Computed values

When SiH2I2 adsorbed on the N(CH3)2-precovered Si-terminated Mo3Si(110) surface (3.7 N(CH3)2/nm²) (surface cell area 1.35 nm²) is calculated with rev-vdW-DF2 (remark: the layer rearranges into a higher form than its reference, and a lower one may exist; the search may have missed a lower arrangement of the layer), the minimum bond length from adsorbed-species silicon to surface molybdenum is 2.53 Å, the d_min(Si_ads-Si_surf) is 2.63 Å, the minimum bond length from adsorbed-species hydrogen to surface molybdenum is 1.82 Å, the r_max(I–Si), adsorbate-internal bonds is 2.62 Å and the r_max(Si–H), adsorbate-internal bonds is 1.72 Å.